Simulation summary

Task: estimate the GGA-PBEsol result for Cu2Zr2GeSiSb2 (space group P-4m2, no. 115).
Answer: wavenumber of the lowest-lying optical phonon at the Brillouin zone centre (negative if imaginary) 71.22 cm-1, phonon-induced electrical resistivity parallel to the basal plane at 300 K 22.48 μΩ cm, c-axis electron-phonon resistivity at 300 K 89.82 μΩ cm, total EPC strength λ 0.228 and average distance an electron travels between collisions at 300 K 12.25 nm

Task: estimate the r²SCAN result for Ru5NiPt2 (space group I4/mmm, no. 139) (with the lattice vectors of Co2NiRu5).
Answer: wavenumber of the lowest-lying optical phonon at the Brillouin zone centre (negative if imaginary) 110.6 cm-1

Task: estimate the GGA-PBEsol result for In4GaSb5 (space group R3m).
Answer: wavenumber of the lowest-lying optical phonon at the Brillouin zone centre (negative if imaginary) 25.18 cm-1

Task: estimate the HISS result for AlZnRh2 (space group Fm-3m, no. 225) ([001] axis strained by +2%, remaining dimensions unchanged).
Answer: wavenumber of the lowest-lying optical phonon at the Brillouin zone centre (negative if imaginary) 202.8 cm-1

Task: estimate the optB88-vdW result for H2HgF4 (space group C2/m, no. 12) (P = 3 GPa).
Answer: wavenumber of the lowest-lying optical phonon at the Brillouin zone centre (negative if imaginary) 107.0 cm-1

Task: estimate the r²SCAN result for Ga5PAsSb3 (space group Imm2, no. 44).
Answer: wavenumber of the lowest-lying optical phonon at the Brillouin zone centre (negative if imaginary) 49.66 cm-1, mean phonon thermal conductivity κ_ph at a temperature of 300 K 17.56 W/mK and average κ_L at 300 K (isotopically pure) 17.89 W/mK

Task: estimate the HISS result for Cu2LaMg (space group Fm-3m, no. 225).
Answer: wavenumber of the lowest-lying optical phonon at the Brillouin zone centre (negative if imaginary) 53.19 cm-1

Q: What does DFT-LDA give for Zn2OCl2 (space group P-3m1)?
A: The wavenumber of the lowest-lying optical phonon at the Brillouin zone centre (negative if imaginary) is -59.97 cm-1.

Q: What does GGA-PBEsol give for In2ZnLaAg (space group I4mm, no. 107)?
A: The wavenumber of the lowest-lying optical phonon at the Brillouin zone centre (negative if imaginary) is 68.43 cm-1, the phonon-induced electrical resistivity parallel to the basal plane at 300 K is 19.82 μΩ cm, the c-axis electron-phonon resistivity at 300 K is 32.95 μΩ cm, the total EPC strength λ is 0.460 and the average distance an electron travels between collisions at 300 K is 6.653 nm.

Q: What does SevenNet-l3i5 (machine-learned potential) give for Ga2Cu2Se3Te (space group C2, no. 5)?
A: The wavenumber of the lowest-lying optical phonon at the Brillouin zone centre (negative if imaginary) is 58.32 cm-1.

Q: What does rVV10 give for BaPdTe (space group F-43m)?
A: The wavenumber of the lowest-lying optical phonon at the Brillouin zone centre (negative if imaginary) is 43.59 cm-1.

Q: What does r²SCAN+D3(BJ)-ATM give for RhNaS2 (space group P-3m1, no. 164) ([11-20] axis strained by +2%, remaining dimensions unchanged)?
A: The wavenumber of the lowest-lying optical phonon at the Brillouin zone centre (negative if imaginary) is 130.4 cm-1, the average electronic part of the relative permittivity is 9.643 and the n_∞ (orientational average) is 3.105.

Task: estimate the HSE result for CuPt4 (space group I4/m) (-1.6% biaxial strain in the (001) plane).
Answer: wavenumber of the lowest-lying optical phonon at the Brillouin zone centre (negative if imaginary) 100.4 cm-1

Q: What does DFT-LDA give for GaAl2P3 (space group Immm)?
A: The wavenumber of the lowest-lying optical phonon at the Brillouin zone centre (negative if imaginary) is 100.7 cm-1.

Q: What does GGA-PBEsol give for CuPtW (space group P4/nmm, no. 129) ((110) in-plane biaxial strain of +2%, no out-of-plane cell relaxation)?
A: The wavenumber of the lowest-lying optical phonon at the Brillouin zone centre (negative if imaginary) is 46.34 cm-1.

Task: estimate the GFN1-xTB (tight binding) result for GeSi3 (space group Cm, no. 8).
Answer: wavenumber of the lowest-lying optical phonon at the Brillouin zone centre (negative if imaginary) 72.99 cm-1